Calculated properties

formula & system & method & remark & result \\
\hline
SiO₂ (amorphous, dried, strained exposed Si, 1.4 free OH/nm²) & reaction SiH4 → SiH3* + H*, cell footprint 1.45 nm² & rev-vdW-DF2//r²SCAN+rVV10 & r2SCAN+rVV10 missed its lab check on barriers; one patch of a glass that a learned potential made; the slab has a lower form & activation barrier relative to the adsorbed state 0.38 eV; saddle-point energy relative to the isolated reactants 0.08 eV \\
aminated m-HfO₂(001) with 3.8 bridging NH₂ and 3.8 bridging OH per nm² & etch step *Hf + *OH + HF(g) + HF(g) → *Hf-F + HF(g) + H2O(g) (HF turning OH into H2O, with a second HF as the proton's relay), simulation cell with a 1.06 nm² cross-section parallel to the surface & r²SCAN+rVV10 & not checked against measurements; no saddle was found; the surface is metastable, as it has a lower form & energy barrier from the start of the reaction path 0.00 eV \\
H-saturated Si(100)-2×1 (two H per dimer, one on each Si) & reaction Si-H* + Si2H6 → Si-SiH3* + SiH4 (ligand exchange on a hydrogen-ended surface), calculated in a cell of 1.18 square nanometers & HSE06-D3(BJ)//r²SCAN+rVV10 with a CCSD(T) cluster correction & not checked against measurements & activation energy E_a measured from the adsorbed state 2.64 eV; ΔE_TS (vs. separated reactants) 2.15 eV; E_a,rev (from adsorbed products) 2.73 eV; maximum rise in energy from any state to a later one on the full reaction and desorption profile 2.64 eV \\
Mo(110) with a terrace F density of 3.6 per nm² & etch step *MoF3 + *F → MoF4(g) (the Mo is an adatom, and takes F from the terrace), simulation cell with a 1.12 nm² cross-section parallel to the surface & RPBE//r²SCAN+rVV10 & not checked against measurements; a structure isn't fully relaxed & ΔE‡ 0.25 eV; E_a,rev (from the adsorbed products) 0.13 eV \\